amorphous Al$_{2}$O$_{3}$ with 7.2 OH/nm², reaction O-H* + MoO2Cl2 → O-MoO2Cl* + HCl at a full inhibitor layer of (dimethylamino)dimethyl(octyl)silane (bound by SiMe2(nOct)(NMe2) + H* → SiC10H23* + C2H7N; 2.7 per nm²), supercell area 1.11 nm², p$_{gas}$ = 10 Pa by transition-state theory on HSE06-D3(BJ)//r²SCAN+rVV10 (remark: not checked against measurements; an unconfirmed saddle; one patch of a glass that a learned potential made; the slab has a lower form; with estimated vibrations) => Arrhenius activation energy of the reaction from the adsorbed state (400 °C) 1.25 eV, log10 of the rate constant of the reaction from the adsorbed state in s⁻¹ (400 °C) 1.4, log10 of the reaction probability per collision (400 °C) -10.4
bare (111) face of copper, reaction [C3H3N2]* + Ru(tmm)(CO)3 → [C3H3N2]Ru(tmm)(CO)2* + CO (Ru(tmm)(CO)3 = tricarbonyl(trimethylenemethane)ruthenium) at a full inhibitor layer of imidazole (bound by imidazole → C3H3N2* + ½ H2; 6.1 per nm²), supercell area 1.48 nm², p$_{gas}$ = 10 Pa by transition-state theory on rev-vdW-DF2//r²SCAN+rVV10 (remark: not checked against measurements; from a constrained structure, not a true saddle; with estimated vibrations) => Arrhenius activation energy of the reaction from the adsorbed state (250 °C) 3.09 eV, log10 of the rate constant of the reaction from the adsorbed state in s⁻¹ (250 °C) -17.2, log10 of the reaction probability per collision (250 °C) -32.1
amorphous HfO$_{2}$ with 6.7 OH/nm², reaction O-H* + Hf(NMe2)4 → O-Hf(NMe2)3* + HNMe2 (Hf(NMe2)4 = tetrakis(dimethylamido)hafnium) at a full inhibitor layer of bis(dimethylamino)dimethylsilane (bound by SiMe2(NMe2)2 + H* → SiC4H12N* + C2H7N; 1.7 per nm²), supercell area 1.19 nm², p$_{gas}$ = 10 Pa by transition-state theory on ωB97M-V//r²SCAN+rVV10 (remark: not checked against measurements; from a constrained structure, not a true saddle; includes a rearrangement of the surface; one patch of a glass that a learned potential made; the top may be a constrained point on the way into the layer; with estimated vibrations) => Arrhenius activation energy of the reaction from the adsorbed state (250 °C) 0.83 eV, log10 of the rate constant of the reaction from the adsorbed state in s⁻¹ (250 °C) 0.3, log10 of the reverse rate constant in s⁻¹ (250 °C) 1.8, log10 of the reaction probability per collision (250 °C) -9.8
bare (0001) face of ruthenium, reaction Cu(hfac)2 → C10HCuF12O4* + H* (by C-H scission; Cu(hfac)2 = bis(hexafluoroacetylacetonato)copper), supercell area 1.57 nm², p$_{gas}$ = 10 Pa by transition-state theory on optB88-vdW//r²SCAN+rVV10 (remark: r2SCAN+rVV10 missed its lab check on sticking probabilities; crowded by its periodic images; the adsorbed molecule has a nearly broken bond) => Arrhenius activation energy of the reaction from the adsorbed state (250 °C) 1.41 eV, log10 of the rate constant of the reaction from the adsorbed state in s⁻¹ (250 °C) -0.1
Cu2O(100) with 5.6 bridging OH per nm² (a model of copper's native oxide), carrying the product of O-H* + Mo(NtBu)2(NMe2)2 → O-Mo(NtBu)2(NMe2)* + HNMe2, reaction Mo(NtBu)2(NMe2)* + H2 → MoH(NtBu)2* + HNMe2, supercell area 1.43 nm², p$_{gas}$ = 10 Pa by transition-state theory on HSE06-D3(BJ)//r²SCAN+rVV10 (remark: not checked against measurements; a higher saddle may lie on the way; an approximate top, which may be no true saddle) => Arrhenius activation energy of the reaction from the adsorbed state (250 °C) 0.93 eV, log10 of the rate constant of the reaction from the adsorbed state in s⁻¹ (250 °C) 1.5, log10 of the reverse rate constant in s⁻¹ (250 °C) 5.3, log10 of the reaction probability per collision (250 °C) -11.3
amorphous InGaZnO$_{4}$ with 6.9 OH/nm², reaction O-H* + Ru(PhEt)(Et-chd) → O-Ru(PhEt)(Et-chd·H)* (Ru(PhEt)(Et-chd) = (1-ethyl-1,4-cyclohexadiene)(ethylbenzene)ruthenium), supercell area 1.16 nm², p$_{gas}$ = 10 Pa by transition-state theory on r²SCAN+rVV10 (remark: this method missed its lab check on sticking probabilities; a lower path may exist; crowded by its periodic images; one patch of a glass that a learned potential made; the slab has a lower form) => Arrhenius activation energy of the reaction from the adsorbed state (250 °C) 1.11 eV, log10 of the prefactor of the reaction from the adsorbed state in s⁻¹ (250 °C) 11.9, log10 of the rate constant of the reaction from the adsorbed state in s⁻¹ (250 °C) 1.3, log10 of the reverse rate constant in s⁻¹ (250 °C) 4.9, log10 of the forward rate per site in s⁻¹, ignoring the reverse reaction (250 °C) -2.1
bare Co(0001), reaction [C4H9S]* + MoCl5 → Cl* + [C4H9S]MoCl4 at a full inhibitor layer of butanethiol (bound by BuSH → C4H9S* + ½ H2; 6.1 per nm²), 1.47 nm² cell, gas at 10 Pa by transition-state theory on rev-vdW-DF2//r²SCAN+rVV10 (remark: not checked against measurements; a higher saddle may lie on the way; an inhibitor lifts off the surface, over an unknown barrier; from a constrained structure, not a true saddle; includes a rearrangement of the surface; the adsorbed precursor is ionized, so this holds only at about one per cell; the top may be a constrained point on the way into the layer; with estimated vibrations) => Arrhenius activation energy of the reaction from the adsorbed state (400 °C) 2.96 eV, log10 of the rate constant of the reaction from the adsorbed state in s⁻¹ (400 °C) -10.0
amorphous Si3N4 with 4.3 NH2 and 4.3 NH per nm², carrying the product of N-H* + CoCp2 → N-Co(C5H5)* + CpH, reaction Co(C5H5)* + H2 → CoH(C5H5)* + H* (with that H on an atom that held the fragment), supercell area 1.16 nm², p$_{gas}$ = 10 Pa by transition-state theory on optB88-vdW//r²SCAN+rVV10 (remark: not checked against measurements; a bond of the adsorbed molecule is much longer than in the gas; includes a rearrangement of the surface; its edge-sharing tetrahedra may be unusually reactive; one patch of a glass that a learned potential made; the precursor's own reaction is doubtful; the reference surface relaxed to a lower form; the slab has a lower form) => Arrhenius activation energy of the reaction from the adsorbed state (250 °C) 0.77 eV, log10 of the rate constant of the reaction from the adsorbed state in s⁻¹ (250 °C) 5.9, log10 of the forward rate per site in s⁻¹, ignoring the reverse reaction (250 °C) -3.0